{"formula": "amorphous HfO2 with 6.7 OH/nm² after ruthenocene reacts as O-H* + RuCp2 → O-Ru(C5H5)* + CpH", "case": "H2 adsorbed, 1.19 nm² surface unit cell, gas-phase pressure of 10 Pa", "xc": "transition-state theory on optB88-vdW//r2SCAN+rVV10", "remark": "not checked against measurements; one patch of a glass that a learned potential made; the reference surface relaxed to a lower form", "log10(equilibrium coverage) of the molecularly adsorbed species at 250 °C, as a fraction of sites and with reactions neglected": -9.3}
{"formula": "TiN(100) (clean surface)", "case": "reaction Cu(dmap)2 → Cu(dmap)* + dmap* (Cu(dmap)2 = bis(1-dimethylamino-2-propoxo)copper) at a full inhibitor layer of aniline (bound by aniline → C6H6N* + ½ H2; 4.5 per nm²), 1.78 nm² supercell", "xc": "optB88-vdW//r2SCAN+rVV10", "remark": "not checked against measurements; a surface atom is drawn up, over an unknown barrier; from a constrained structure, not a true saddle", "apparent barrier (transition state vs. separated reactants) [eV]": 3.70, "ΔETS, inhibited minus uninhibited surface, each at its best site [eV]": 7.38}
{"formula": "amorphous SiO2 film surface with an areal OH density of 4.1/nm²", "case": "reaction [C2H3O2]* + CoCp(CO)2 → [C2H3O2]Co(C5H5)(CO)* + CO (CoCp(CO)2 = dicarbonyl(cyclopentadienyl)cobalt) at a full inhibitor layer of acetic acid (bound by AcOH + OH* → C2H3O2* + H2O; 3.4 per nm²), less one molecule per cell,, 1.45 nm² supercell", "xc": "rev-vdW-DF2//r2SCAN+rVV10", "remark": "not checked against measurements; one patch of a glass that a learned potential made; the slab has a lower form", "reaction energy to the adsorbed products, relative to the separated reactants [eV]": 1.03}
{"formula": "bare W(110) surface", "case": "reaction AlMe3 → AlMe2* + Me* (AlMe3 = trimethylaluminium) at a full inhibitor layer of aniline (bound by aniline → C6H6N* + ½ H2; 2.7 per nm²), less one molecule per cell,, 1.48 nm² surface unit cell, gas-phase pressure of 10 Pa", "xc": "transition-state theory on optB88-vdW//r2SCAN+rVV10", "remark": "not checked against measurements; with estimated vibrations", "Arrhenius activation energy of the reaction from the adsorbed state at 250 °C [eV]": 0.15, "lg(k/s⁻¹) for the reaction starting from the adsorbed state, 250 °C": 11.7, "log kb (base 10, backward reaction, s⁻¹) at 250 °C": 10.6, "base-10 logarithm of the per-site forward rate in s⁻¹ at 250 °C, assuming no reverse reaction": 4.4}
{"formula": "bare Ru(0001) surface", "case": "reaction NiCp2 → C10H9Ni* + H* (by C-H scission; NiCp2 = bis(cyclopentadienyl)nickel) at a full inhibitor layer of (dimethylamino)trimethylsilane (bound by SiMe3(NMe2) → SiC5H14N* + ½ H2; 1.9 per nm²), 1.57 nm² surface unit cell, gas-phase pressure of 10 Pa", "xc": "transition-state theory on r2SCAN+rVV10", "remark": "not checked against measurements; assumes that the H is carried off; from a constrained structure, not a true saddle; the inhibitors move aside, over an unknown barrier; the top may be a constrained point on the way into the layer; with estimated vibrations", "log₁₀ of the net reaction rate per surface site (s⁻¹) at 150 °C, side reactions ignored": -4.6, "log₁₀ of the net reaction rate per surface site (s⁻¹) at 250 °C, side reactions ignored": -3.9, "log₁₀ of the net reaction rate per surface site (s⁻¹) at 350 °C, side reactions ignored": -3.3}
{"formula": "bare Cu(111) surface", "case": "reaction C8H17S* + H2 → OctSH + H* at a full inhibitor layer of 1-octanethiol (bound by OctSH → C8H17S* + ½ H2; 6.1 per nm²), 1.48 nm² surface unit cell, gas-phase pressure of 10 Pa", "xc": "transition-state theory on r2SCAN+rVV10", "remark": "this method missed its lab check on layers' densities and losses", "Ea,des of the gaseous product at 250 °C (Arrhenius) [eV]": 1.56, "log10(ν_des / s⁻¹) of the gaseous product at 250 °C": 20.4, "common logarithm of k_des in s⁻¹ for the volatile product at 250 °C": 5.4}
{"formula": "amorphous Al2O3 film surface with an areal OH density of 7.2/nm²", "case": "reaction WF6 → WF5* + F* at a full inhibitor layer of bis(dimethylamino)dimethylsilane (bound by SiMe2(NMe2)2 + H* → SiC4H12N* + C2H7N; 1.8 per nm²), 1.11 nm² surface unit cell, gas-phase pressure of 10 Pa", "xc": "transition-state theory on optB88-vdW//r2SCAN+rVV10", "remark": "not checked against measurements; a product has no bond to the surface, and might desorb; a surface atom is drawn up, over an unknown barrier; from a constrained structure, not a true saddle; one patch of a glass that a learned potential made; other bonds change too; the slab has a lower form; the top may be a constrained point on the way into the layer; with estimated vibrations", "log kb (base 10, backward reaction, s⁻¹) at 400 °C": -2.7}
{"formula": "Si(100)-(2×1), with one H on each dimer atom, carrying the product of Si-H* + Ru(dmpd)2 → Si-Ru(dmpd)* + Hdmpd (with further changes of bonds)", "case": "reaction RuH(dmpd)* + H2 → RuH2* + Hdmpd, 1.18 nm² surface unit cell, gas-phase pressure of 10 Pa", "xc": "transition-state theory on optB88-vdW//r2SCAN+rVV10", "remark": "not checked against measurements; a higher saddle may lie on the way; includes a rearrangement of the surface; other bonds change too; the precursor's own reaction is doubtful; the product can fall back, so it assumes a further step that takes 1 s", "log₁₀ of the net reaction rate per surface site (s⁻¹) at 150 °C, side reactions ignored": -11.6, "log₁₀ of the net reaction rate per surface site (s⁻¹) at 250 °C, side reactions ignored": -8.1, "log₁₀ of the net reaction rate per surface site (s⁻¹) at 350 °C, side reactions ignored": -5.4, "log₁₀ of the net reaction rate per surface site (s⁻¹) at 450 °C, side reactions ignored": -3.4}
{"formula": "Si0.5Ge0.5(100) terminated with OH on the Si atom and H on the Ge atom of every dimer, on alternate sides of the row", "case": "reaction Ge-H* + MoCl5 → Ge-MoCl4* + HCl at a full inhibitor layer of (dimethylamino)trimethylsilane (bound by SiMe3(NMe2) + H* → SiC3H9* + C2H7N; 3.3 per nm²), 1.22 nm² surface unit cell, gas-phase pressure of 10 Pa", "xc": "transition-state theory on r2SCAN+rVV10", "remark": "not checked against measurements; an electron may have moved between the precursor and the surface; from a constrained structure, not a true saddle; one random arrangement of the alloy; the final products' energy is unknown; with estimated vibrations", "log₁₀ of the net reaction rate per surface site (s⁻¹) at 250 °C, side reactions ignored": -32.1, "log₁₀ of the net reaction rate per surface site (s⁻¹) at 400 °C, side reactions ignored": -25.0, "log₁₀ of the net reaction rate per surface site (s⁻¹) at 550 °C, side reactions ignored": -20.4}